First-principles data

rhombohedral Y2C(0001)/trigonal Se(10-10) was studied in r²SCAN+rVV10 with HSE06 band edges (remark: this method failed a lab check: a barrier's change between two metals on one substrate), where its electron barrier equals 1.02 eV and its hole barrier equals 0.553 eV.

Within r²SCAN+rVV10, hexagonal AlN(10-10)/cubic NaBr(100) is found to have a work of separation of 0.740 J/m², a shortest distance across of 2.35 Å and an interface dipole of 1.12 eV.

Within r²SCAN+rVV10, tetragonal La2Pd2O5(110)/monoclinic Ga2O3(100) is found to have a work of separation of 1.10 J/m², a shortest distance across of 1.90 Å and an interface dipole of -1.18 eV.

a Hf3Si2/ZnTe(110) Schottky contact was studied in DFT (r2SCAN), where its interface energy equals 1.05 J/m².

Within r²SCAN+rVV10, hexagonal MnSb(10-10)/tetragonal CuAlS2(101) (remark: this method failed a lab check: work of separation) is found to have a work of separation of 0.633 J/m².

Within r²SCAN+rVV10, rhombohedral RbSmO2(10-14)/cubic BP(110) is found to have a work of separation of 0.359 J/m², a shortest distance across of 3.01 Å and an interface dipole of -1.25 eV.

CaPbF4 (P4/mmm) was studied in G0W0 from r²SCAN (with r²SCAN's spin-orbit coupling added), where its calculated least direct gap by G0W0 with spin-orbit coupling equals 7.43 eV and its calculated excess of the least direct gap over the band gap by G0W0 with spin-orbit coupling equals 0.52 eV.

Within DFT (r2SCAN), a HfSi/AlSb(001) Schottky contact is found to have an interface energy of 1.34 J/m².